Computed values

r2SCAN+rVV10 predicts that a freestanding ZrO2 membrane with (-101) faces and 8 cation layers, derived from the monoclinic P21/c polymorph (H2O uptake: 4 per 35 Å² per face) (remark: not checked against measurements; some molecules are loosely bound and turn easily; sensitive to the arrangement of H; the k-mesh can miss a band edge) has an electron affinity measured from the bulk EC to the mean of the two surface vacuum levels of 2.86 eV.